First-principles data

With HSE, we obtain for an iodine atom occupying a sulfur lattice site (I_S) in InS₂Sc₄ (P2₁/m) (1 in every 8 substituted) a D(E) averaged from about 0.4 eV below to about 0.4 eV above E_F of 0.492 states/eV per atom. With GGA-PBEsol, we obtain for a magnesium atom occupying a tin lattice site (Mg_Sn) in Au₃Sb₂Sn (I4/mmm) (1 in every 5 substituted) a D(E) averaged from about 0.4 eV below to about 0.4 eV above E_F of 0.430 states/eV per atom. With r²SCAN+D3(BJ)-ATM, we obtain for La substituting for Ba in Ba2Pt4Ga3Sb (C222) (1 in 6) a D(E) averaged from about 0.4 eV below to about 0.4 eV above E_F of 0.380 states/eV per atom. Calculations on Au₄Mg₃Pd₂Zn₃ (Imm2) with AM05 yield a D(E) averaged from about 0.4 eV below to about 0.4 eV above E_F of 0.292 states/eV per atom. Calculations on a gold atom occupying a gallium lattice site (Au_Ga) in CCr₂Ga MAX phase (1 in every 8 substituted) with GGA-PBEsol yield a D(E) averaged from about 0.4 eV below to about 0.4 eV above E_F of 0.871 states/eV per atom, a total magnetization of the cell of 0.041 μB and a maximum spin magnetic moment on a single atom of 0.215 μB. With HSE, we obtain for Ga substituting for W in hP12-WB2 (P63/mmc) (1 in 16) a D(E) averaged from about 0.4 eV below to about 0.4 eV above E_F of 0.223 states/eV per atom. Calculations on a cadmium atom occupying a silver lattice site (Cd_Ag) (site 3 of 3) in AgCu (R3̄m) (20% Cd substitution) with rVV10 yield a D(E) averaged from about 0.4 eV below to about 0.4 eV above E_F of 0.286 states/eV per atom. Calculations on a neutral interstitial oxygen atom (Oᵢ) in CoRu₅W₂ (Amm2) (32-atom supercell) with HSE yield a D(E) averaged from about 0.4 eV below to about 0.4 eV above E_F of 0.566 states/eV per atom. Calculations on Ir₉Nb₂Ru (P4/mmm) with HSE12 yield a D(E) averaged from about 0.4 eV below to about 0.4 eV above E_F of 0.448 states/eV per atom. Calculations on a bismuth atom occupying a niobium lattice site (Bi_Nb) (site 1 of 2) in MoNb₂Se₈W (P3m1) (1 in every 8 substituted) with GFN1-xTB (tight binding) (remark: doubtful: it relaxed to a cell whose proportions differ from the given one's by over 8%) yield a D(E) averaged from about 0.4 eV below to about 0.4 eV above E_F of 0.503 states/eV per atom. With r²SCAN+rVV10, we obtain for a cadmium atom occupying a chromium lattice site (Cd_Cr) in A15 Cr₃Si (1 in every 24 substituted) a D(E) averaged from about 0.4 eV below to about 0.4 eV above E_F of 0.702 states/eV per atom. With HSE, we obtain for a gallium atom occupying an antimony lattice site (Ga_Sb) (8-fold site) in La₃Sb₅Ti (P6₃/mcm) (1 in every 20 substituted) a D(E) averaged from about 0.4 eV below to about 0.4 eV above E_F of 0.298 states/eV per atom. With HSE, we obtain for BaLaSb (I4/mmm) a D(E) averaged from about 0.4 eV below to about 0.4 eV above E_F of 0.894 states/eV per atom. Calculations on Co₃Mo₂Ru₃ (P6̄m2) with HSE yield a D(E) averaged from about 0.4 eV below to about 0.4 eV above E_F of 0.477 states/eV per atom. With HSE12, we obtain for TiMo3N4 (P63/mmc) a D(E) averaged from about 0.4 eV below to about 0.4 eV above E_F of 0.348 states/eV per atom. With r²SCAN, we obtain for In substituting for Al (next to 6 Al, 3 Cu and 3 W) in WMoCu2Al8 (P312) (1 in 24) a D(E) averaged from about 0.4 eV below to about 0.4 eV above E_F of 0.544 states/eV per atom.